First-principles data

r²SCAN run on orthorhombic CSc (1 0 0) in Pnma, Sc termination above Sc and 4 C finished: E_vac − EF = 2.4 eV
r²SCAN run on HoAgPb in P63mc, (10-12) surface, ending in Ag over Pb finished: E_vac − EF = 3.9 eV
r²SCAN run on monoclinic AlCuV2 (1 0 0) in P21/m, VAl termination above VCu finished: E_vac − EF = 4.6 eV
r²SCAN run on EuAl2Ge in Pnma, (100) surface, ending in Al over Al finished: E_vac − EF = 3.8 eV
r²SCAN run on ErNi4Au in F-43m, (100) surface, ending in half a plane of Au over 2 Ni finished: E_vac − EF = 4.7 eV
r2SCAN+rVV10 run on BaSrAg2P2 in P-3m1, (0001) surface, ending in half a plane of Ba over AgP (remark: The ionisation energy lies outside the usual range, so it may be wrong) finished: E_vac − EF = 1.7 eV
r²SCAN run on tetragonal Ir4NiSi3Y2 (0 0 1) in P-4m2, Si termination above 2 Ir finished: E_vac − EF = 5.0 eV
r²SCAN run on tetragonal Nb5Sb4 (1 1 0) in I4/m, Sb termination above Nb finished: E_vac − EF = 4.2 eV
r²SCAN run on tetragonal CaCu4Si4Y (1 0 3) in P4/mmm, 2 Cu termination above 2 Si finished: E_vac − EF = 4.0 eV
r²SCAN run on orthorhombic NiRuSc (1 0 1) in Imma, half a plane of Ni termination above Sc finished: E_vac − EF = 3.0 eV